Calculated properties

| Compound | Space group | Case | Method | Remark | Result |
|---|---|---|---|---|---|
| In5AlP2As4 | P4mm | - | hybrid DFT (HSE06) | - | density of states within about 0.4 eV of the Fermi energy 0.353 states/eV per atom |
| InGaAl3P5 | R3m | +2.4% biaxial strain in the (0001) plane | SCAN | - | directionally averaged hole effective mass (harmonic mean) 0.336 m₀; elastic strain energy 14.46 meV atom⁻¹; average of the two in-plane principal stresses (tension taken as positive) 4.273 GPa |
| CrMn2AlB4 | Pmmm | - | HSE12s | - | calculated band gap Eg 0.00 eV |
| C6H8Tl2O4 | P-1 | - | HSE06+D3(BJ) | - | calculated band gap Eg 4.09 eV |
| Zr2Si | Pnma | +2.4% equibiaxial strain in (001), other strain components zero | PET-MAD-S 1.6 (machine-learned potential) | - | elastic strain energy 17.76 meV atom⁻¹; average of the two in-plane principal stresses (tension taken as positive) 5.804 GPa |
| Ti5Cu3Co2 | P3m1 | - | PET-OMat-S (machine-learned potential) | - | K0 107 GPa |
| Hf2InN | R-3m | -1% uniaxial strain along [11-20] | DFT (r2SCAN) | - | density of states within about 0.2 eV of the Fermi energy 0.345 states/eV per atom; elastic strain energy 1.310 meV atom⁻¹; σ (uniaxial, tension positive) -2.531 GPa |
| ZrPdCuIn | F-43m | - | DFT-PBEsol | - | density of states within about 0.2 eV of the Fermi energy 0.382 states/eV per atom; mean Fermi velocity ⟨vF⟩ 4.750 10⁵ m/s |
| Ti3Co2PdSi3 | Amm2 | - | MS0 | doubtful: it includes the strain energy of another functional's geometry | heat of formation -0.72 eV per atom |
| CaFeSb2O6 | R3 | on the lattice of CaFeBi2O6 | hybrid DFT (HSE06) | - | magnetization M 0.40 μB per atom |
| B5P2AsSb2 | P1 | P1 chemical order, 67% hetero-pairs | RPA@r²SCAN | - | total-energy difference E − E(ordered C2) 1.577 meV atom⁻¹ |
| double perovskite Sr2CoNbO6 | Fm-3m | - | DFT (LDA) | doubtful | directionally averaged hole effective mass (harmonic mean) 2.752 m₀ |
| AuCu2Li | I-4m2 | - | optB88-vdW | - | volume per atom 13.6 A^3/atom |
| Al6AsP5 | Cm | +1% strain applied along the [001] axis | DFT-PBEsol | - | volume per atom 20.9 A^3/atom |
| Al3AsS3 | Cm | - | hybrid DFT (HSE06) | - | heat of formation -1.00 eV per atom |
| Al2NP | Pmn21 | - | SOGGA11 | without LO-TO splitting | maximum zone-center phonon frequency (no LO-TO splitting) 624 cm-1 |
| Pb2AlNbO6 | Fm-3m | +2.4% uniaxial strain along [110] | hybrid DFT (HSE06) | doubtful | electron effective mass m* 0.30 m₀ |
| RbCo3O6 | C2/m | +2% biaxial strain in the (010) plane | BEEF-vdW | - | density of states within about 0.2 eV of the Fermi energy 0.654 states/eV per atom; spin polarization near the Fermi level -92.40 %; highest spin moment of any atom 0.536 Bohr magnetons |
| AuCuBi2O2S2 | P-4m2 | - | MACE-MPA-0+D3(BJ) (machine-learned potential) | - | softest optical mode frequency at q = 0 (negative if unstable) -72.24 cm-1 |
| LaNiAl | C2/m | - | SevenNet-l3i5 (machine-learned potential) | - | heat of formation -0.55 eV per atom |
| Mn2Mg5Ga | Pbam | - | PET-OMat-S (machine-learned potential) | - | heat of formation 0.10 eV per atom |
| H4MnO2F2 | C2/m | at the lattice parameters of H4CuO2F2 | r²SCAN+rVV10 | - | optical absorption threshold at 10 per micron 7.224 eV; reflectivity R(λ = 589 nm) 4.552 %; optical constant n at 589 nm 1.542; imaginary part of the refractive index at 589 nm 0.000; optical constant n at 193 nm 1.716; imaginary part of the refractive index at 193 nm 0.077 |
| W2Mo2SeTe7 | Cm | +2% equibiaxial strain in (100), other strain components zero | hybrid DFT (HSE06) | - | calculated direct gap Eg,dir 1.091 eV |
| PbHg2ZnSe4 | R3m | - | DFT (r2SCAN) | - | electron effective mass m* 0.10 m₀ |